* V6GaGe (Pm-3), +1% (001) biaxial strain: DFT (PBEsol) density 6.988 g/cm³, mean distance to the nearest neighbour 2.396 Å, shortest distance from Ga to its first shell of neighbours 2.640 Å, longest distance from Ga to its first shell of neighbours 2.665 Å, strain normal to the (001) plane -1.382 %
* rutile PtO2 (P42/mnm): DFT (PBEsol) density of states within about 0.2 eV of the Fermi level 0.513 states/eV per atom
* HfZrTi2O8 (P-4m2): DFT (PBEsol) (remark: without LO-TO splitting) top optical phonon 680 cm⁻¹
* ordered Sc0.6In0.4N (Immm), P = 10 GPa: DFT (LDA) computed smallest direct gap 0.970 eV
* lead(II) chloride, freestanding sheet: DFT (LDA) mean in-plane Young's modulus of the sheet 14.67 N/m
* WTa3N2 (Imm2): LAK density of states within about 0.2 eV of the Fermi level 0.365 states/eV per atom
* VZr2TaSi4 (Pmmm): PET-OMAD-S (machine-learned potential) (remark: without LO-TO splitting) top optical phonon 376 cm⁻¹
* HfVTi2O8 (Pmm2): r²SCAN+D3(BJ) computed band gap 0.00 eV
* GaB2N2P (P3m1): HSE06@PBE computed band gap 1.61 eV
* Hf3Ni4Ge4 (Immm): DFT (PBE) volume 15.0 Å³ per atom
* Sn3PtTe8 (P-3m1): rVV10 volume 30.9 Å³ per atom
* In2Ga3AlAs6 (P3m1): DFT (PBEsol) energy of formation -0.26 eV per atom
* wurtzite beryllium selenide, +1.5% (0001) biaxial strain: DFT (PBEsol) energy relative to the unstrained cell 4.258 meV/atom, mean in-plane stress, positive in tension 2.700 GPa
* CeNiSi2 (Cmcm), -1% biaxial strain in the (001) plane: DFT (PBE) lattice constant a 4.070 Å, lattice constant b 16.16 Å, lattice constant c 4.088 Å, density 6.299 g/cm³, mean distance to the nearest neighbour 2.491 Å, shortest distance from Si to its first shell of neighbours 2.283 Å [measured: unstrained CeNiSi2 (CeNiSi2 type, Cmcm): density = 6.12 g/cm³ (X-ray density, X-ray diffraction)]
* Na6CSe (P-6m2): MACE-MPA-0 (machine-learned potential) volume 23.3 Å³ per atom
* PdNiGeSi (Pmc21), -1.2% uniaxial strain parallel to [100]: DFT (LDA) lattice constant a 3.375 Å, lattice constant b 5.938 Å, lattice constant c 5.399 Å, density 8.159 g/cm³, mean distance to the nearest neighbour 2.334 Å, shortest distance from Si to its first shell of neighbours 2.316 Å